First-principles data

GGA-PBEsol predicts that HfTiGe₂O₈ in P1̄ has an E_mix (ref. TiGeO₄ and HfGeO₄, both P21/c) of 6.628 meV atom⁻¹.